First-principles data

* Q³ α-cristobalite SiO2(101) surface (4.9 SiOH nm⁻²), band of the O-H stretch of OH bonded to Si (one mode per cell) at the reacting site after the step O-MoOCl3* + H2S → O-MoOCl2(SH)* + HCl (earlier: MoOCl4 binds at O-H and loses Cl as HCl), 1.6 nm² surface cell: r²SCAN+rVV10 (remark: the product may have lower forms) mean length of the stretching bonds 0.962 Å, Cartesian force constant between the bond's two atoms (along the bond) 49.5 eV/Å²
* Si(100)-(2×1) with the dangling bond of each dimer atom saturated by H, band of the C-C stretch of CH2 bonded to C and Si (mixed with the rock of CH3 bonded to C; wag of CH2 bonded to C and Si; the higher in wavenumber of 2 such; one mode per cell) at the reacting site after the step Si-H* + Si(nPr)Cl3 → Si-Si(nPr)Cl2* + HCl, 1.2 nm² surface cell: DFT-PBEsol (remark: the product may have lower forms) mean length of the stretching bonds 1.527 Å
* a-InGaZnO4 (6.9 OH/nm²), band of the O-H stretch of OH bonded to Ga and In (one mode per cell) at the reacting site before the step O-SiH2(NEt2)* + H2O → O-SiH2(OH)* + HNEt2 (earlier: SiH2(NEt2)2 binds at O-H and loses NEt2 as HNEt2), 1.2 nm² surface cell: r²SCAN+rVV10 (remark: one small patch, and a learned potential made the glass) mean length of the stretching bonds 0.962 Å, Cartesian force constant between the bond's two atoms (along the bond) 50.0 eV/Å²
* β-Si3N4(0001) with 6.0 NH2 and 6.0 NH per nm², band of the N-H stretch of weakly hydrogen-bonded NH bonded to two Si (one mode per cell) at the reacting site after the step N-HfCl3* + N2H4 → N-HfCl2(NHNH2)* + HCl (earlier: HfCl4 binds at N-H and loses Cl as HCl), 1.5 nm² cell: rev-vdW-DF2 (remark: the product may have lower forms) mean length of the stretching bonds 1.029 Å
* hydroxylated monoclinic HfO2(-111) with terminal and bridging OH densities of 2.3 and 2.3 nm⁻² respectively, band of the antisymmetric Si-C stretch of CH3 bonded to Si (mixed with the rock of CH3 bonded to Si; 2 modes per cell) at the reacting site after the step O-H* + SiMe3(NMe2) → O-SiMe3* + HNMe2, 1.3 nm² surface cell: r²SCAN+rVV10 (remark: the product may have lower forms) mean length of the stretching bonds 1.864 Å, Cartesian force constant between the bond's two atoms (along the bond) 15.0 eV/Å², share of the named motion in the band 49 %